Calculations on a single indium solute atom on a substitutional site 4.3 Å below the (111) surface of rhodium with rev-vdW-DF2 (remark: this method missed its lab check on pure metals) yield a formation energy of substitutional In at the Rh site relative to InH3(g) − 3/2 H2(g) and Rh(s) of -2.14 eV.
Calculations on the P21/c monoclinic phase of Hf0.5Zr0.5O2 with Fe dopants at 18.8% of cation sites and charge-neutralizing O vacancies at 4.69% of sites (zero pressure, one Hf13Zr13Fe6O61 SQS) with r²SCAN (remark: an electronic state is unsure) yield a mean static dielectric constant at fixed strain of 19.2, a lowest principal static dielectric constant at constant strain of 16.7, a middle eigenvalue of the static dielectric tensor at fixed strain of 20.3 and an ε_max^S (static, largest principal value) of 20.6.
With binary-encounter-Bethe (BEB) theory on Hartree-Fock orbitals with an ωB97M-V threshold, we obtain for gaseous C2F5CH=CH2 (name: 3,3,4,4,4-pentafluoro-1-butene) (remark: not checked against measurements) an incident electron energy at maximum ionization cross section of 110 eV.
With HISS, we obtain for molecular O2 at an interstitial site in a-InGaZnO4 with a reduced density of 4.75 g/cm³ (located by a void, where at net charge 0 it sits as triplet molecular O2, one O free of metal bonds and the other forming a 2.45 Å Zn–O bond, electron chemical potential at the CBM, gaseous O2 as reference state) (remark: a learned potential made the glass; not checked against measurements, and a related check on crystals missed; without dispersion; one site in one model; includes a lasting rearrangement of the glass) a formation energy of the defect in the -1 charge state of -1.08 eV and a formation energy of the defect in the -2 charge state of -1.36 eV.
With ωB97M-V//ωB97X-D3(BJ), we obtain for gaseous RuBr4⁺ (cation of: ruthenium tetrabromide) a GS spin multiplicity of 2.
With r2SCAN+rVV10, we obtain for an inhibitor layer of 3-hexyne (bound by hexyne → C6H9* + H*) on bare C54-TiSi2(001) (1.57 nm² cell) (remark: this method missed its lab check on layers' densities and losses; the slab has a lower form) a saturation density of molecules, until sites are exhausted or further molecules bind over 1.9 eV more weakly than the first of 2.6 molecules per nm².
Calculations on the step along [1-11] on the (110) surface of W in Im-3m (unreconstructed, one layer high, from the vicinal (3 2 -1) surface with terraces 6.4 Å wide) with PBEsol (remark: the same calculation in r2SCAN+rVV10 missed its lab check) yield an E_step per period along the step of 562 meV and a formation energy per unit length of step edge of 205.6 meV/Å.
Calculations on randomly placed interstitial N atoms in Cu in Fm-3m (12.0 per 100 lattice sites, atoms at rest, averaged over directions) with LDA + Kubo-Greenwood on PBEsol geometries (remark: not checked against measurements) yield a ρ0 of 130 micro-ohm cm and a specific residual resistivity of the defects ρ0/c of 11 μΩ cm per % of sites.
With HSE06 on r2SCAN geometries, we obtain for Cu interstitial in hydrogenated amorphous silicon nitride (a-SiN:H, 20 at.% H) (Fermi energy at midgap) (remark: not checked against measurements; the glass is a bond-switching model; the guest binds to a flaw of the glass in some cells) a lowest-energy charge state of 1 e.
With r2SCAN+rVV10, we obtain for the etch step (*N)2SiF2 + H2O(g) → (*N)SiF2(OH) + *NH (H2O breaking the Si-N back bond; once the site has reacted with 1 HF) on amorphous Si3N4 with 4.3 NH2 and 4.3 NH per nm² (at the Si that starts bonded to F at 1.59, F at 1.61, N at 1.73 and N at 1.75 Å, whose 1.73 Å bond breaks, 1.16 nm² cell) (remark: one patch of a glass that a learned potential made; one site of one small amorphous model; the surface is metastable, as it has a lower form) a Si-O distance at the transition state (a bond that the reaction forms) of 1.95 Å, a N-H distance at the transition state (a bond that the reaction forms) of 1.33 Å, an oxygen–hydrogen separation in the transition state for the bond that breaks of 1.16 Å, a silicon–nitrogen separation in the transition state for the bond that breaks of 2.10 Å and a TS imaginary frequency (lower bound) of 714 cm⁻¹.
Calculations on polar orthorhombic (Pca21) ZrO2 with Sc on 3.12% of the cation sites and V on 3.12% of the cation sites (zero pressure, one Zr30ScVO64 SQS) with LDA yield a mean static dielectric constant at fixed strain of 27.5, an ε11^S (static, a = long axis) of 24.9, a b-axis static k value at fixed strain of 28.8 and a static dielectric constant parallel to the polarization axis c at constant strain of 28.8.
Calculations on polar orthorhombic (Pca21) ZrO2 with Gd on 6.25% of the cation sites and Ta on 6.25% of the cation sites (zero pressure, one Zr28Gd2Ta2O64 SQS) with LDA (remark: not checked against measurements) yield a lattice parameter a of 5.220 Å, a b of 5.030 Å and a c-axis lattice parameter of 5.044 Å.
With LAK + Boltzmann transport, we obtain for fcc Cu(110) with a thin Si3N4 capping layer generated by melt-quench (overlayer of 51 atoms/nm², configurational average (n = 2), 108 Å² surface supercell) (remark: the same calculation in r2SCAN missed its lab check; a learned potential made the layer) a surface diffuseness 1 − p (0 = fully specular) of 0.730, a one surface's contribution to (ρ − ρ0)d in a thick film, averaged over all current directions of 9.63 μΩ cm nm, a resistivity increase due to surface scattering times film thickness, per surface, for thick films carrying current along [1-10] of 9.44 μΩ cm nm and a resistivity increase due to surface scattering times film thickness, per surface, for thick films carrying current along [001] of 9.82 μΩ cm nm.
Calculations on an oxygen monovacancy in rutile stannic oxide in P42/mnm (ground-state configuration in each charge state) with DD-r2SCAN (remark: the supercell may bias an open shell's anisotropy; not checked against measurements) yield a formation energy shift per percent of tensile biaxial (001) strain, q = +1, at EF = EV of -3 meV/% and a formation energy strain slope, uniaxial tension ∥ [100], q = +1, EF − E_VBM = 0 of -1 meV/%.
With rev-vdW-DF2, we obtain for cyclo[CCCH2CH2CH(O)CHCH2CH2](ads) + O(ads) → cyclo[CCCH2CH2CCH(O)CH2CH2](ads) + OH(ads) on Ir(211) (remark: not checked against measurements) a ΔE_rxn (species adsorbed separately) of 0.24 eV.
Calculations on the initial uptake of tricarbonyl(trimethylenemethane)ruthenium after the inhibitor benzotriazole (100 Pa; a full layer wherever it stays) on bare Ru(0001) versus methylated amorphous SiO2 (a model of SiOCH), with 2.8 Si-CH3 and 1.4 OH per nm² (precursor at 10 Pa) with transition-state theory on rev-vdW-DF2//r2SCAN+rVV10 (no better than guessing on published processes) (remark: this method missed its lab check on sticking probabilities; first steps on ideal surfaces, not a film's selectivity; one patch of a glass that a learned potential made; the slab may have a lower form; this approach missed its lab check on selectivity; uptake on Ru(0001) is rough; uptake on SiOCH may be too low) yield a base-10 logarithm of the uptake rate on Ru(0001) relative to SiOCH at 150 °C of 11.3.
Calculations on a Si atom (in C3H7Cl2Si; bonded to C and 2 Cl, and to O of the surface) of the adsorbed product of the step O-H* + Si(nPr)Cl3 → O-Si(nPr)Cl2* + HCl on α-cristobalite SiO2(101) with 4.9 Q³ silanols/nm² (areal coverage of 0.61 per square nanometer) with PBEsol ΔSCF on r2SCAN+rVV10 geometries (remark: its lab check passed, but had no case like this; the product may have lower forms) yield a Si 2p3/2 binding energy (referenced to the vacuum level of the adsorbate-free surface, calibrated to one measured line) of 108.32 eV and a Si 2p3/2 CLS relative to the substrate component of -0.08 eV.
Calculations on the reaction Si-O + H2 → Si-H + H-O of one molecule with one Si-O bond in Si2N2O in the amorphous state (one typical bond, r = 1.6 Å, θ(Si–O–Si) = 145°, attacked Si with CN_O = 3 and CN_N = 1, leaving O with CN_Si = 2, result for the product) with r2SCAN+rVV10 (remark: a learned potential made the glass; the attacked bond doesn't fully break) yield a Bader charge on the attacked Si atom of 3.10 e, a q_Bader(leaving O) of -1.53 e, a partial charge (Bader) on the attacking H of the molecule of -0.66 e and an atoms-in-molecules (AIM) net charge of the transferred hydrogen of 0.66 e.
Calculations on tricarbonyl(trimethylenemethane)ruthenium adsorbed on a full inhibitor layer of butylphosphonic acid (bound by BuPO3H2 + OH* → PC4H10O3* + H2O; 3.3 per nm²) on a-HfO2 slab with 6.7 surface OH per nm² (1.19 nm² periodic slab model) with transition-state theory on HSE06-D3(BJ)//r2SCAN+rVV10 (remark: not checked against measurements; one patch of a glass that a learned potential made; with estimated vibrations) yield an Arrhenius E_des for intact molecular desorption at 250 °C of 0.50 eV, a log10 of the rate constant for non-dissociative desorption in s⁻¹ at 150 °C of 11.6 and a log10 of the rate constant for non-dissociative desorption in s⁻¹ at 250 °C of 12.7.
Calculations on Mg and Ti co-doped wurtzite AlN (8.33% and 8.33% of cation sites, respectively) (stress-free, Al40Mg4Ti4N48 SQS supercell, one configuration, monodomain) with PBEsol (remark: not checked against measurements) yield a piezoelectric stress coefficient e33 of 1.93 C/m2, a piezoelectric stress coefficient e31 of -0.64 C/m2, a piezoelectric stress coefficient e15 of -0.29 C/m2 and an effective piezoelectric stress coefficient e31,f of a clamped film of -1.41 C/m2.
Calculations on the reaction Ru(PhEt)(chd)* → Ru(cyclo[C(CHCH3)CHCHCHCHCH])(chd)* + H* on Ru(0001) (PhEt: ethylbenzene, chd: 1,3-cyclohexadiene) with rev-vdW-DF2 (remark: this method missed its lab check) yield an energy barrier for the surface reaction from the adsorbed initial state of 0.29 eV and a transition-state energy relative to the gas-phase reactant of -1.66 eV.
With r²SCAN, we obtain for an ordered alloy formed by replacing 1 out of every 16 Si atoms with Se in silicon in Fd-3m (Si15Se (F-43m), uncharged cell, pure shear stress on (111) along [11-2], other stresses zero) an elastic strain energy per atom at a shear strain of 1.4% of 0.4 meV/atom, an elastic strain energy per atom at a shear strain of 3.5% of 2.7 meV/atom, an elastic strain energy per atom at a shear strain of 7% of 10.0 meV/atom, an elastic strain energy per atom at a shear strain of 10.5% of 20.9 meV/atom, an elastic strain energy per atom at a shear strain of 14% of 35.6 meV/atom and an elastic strain energy per atom at a shear strain of 17.5% of 54.0 meV/atom.
Calculations on SiH3Cl adsorbed on the clean Mo(110) surface (molecular adsorption, coverage 0.89 nm⁻²) with r2SCAN+rVV10 (remark: this method missed its lab check; at best metastable, as a reacted form is lower in r2SCAN+rVV10) yield an energy of adsorption, negative when adsorption is favorable of -2.84 eV.
With DD-r2SCAN, we obtain for a tellurium-on-oxygen substitution in β-gallia in C2/m (at the O site with 3 Ga neighbors (average distance 1.91 Å), spin moment 1 μB in the +1 charge state and 0 μB in the 0 charge state) (remark: one charge is never the lowest (negative U); the host also self-traps holes; such values missed their lab check) a vertical luminescence energy for valence-band hole capture, initial defect charge 0 of 1.75 eV and a vertical optical transition energy for hole ionization at q = +1 of 3.87 eV.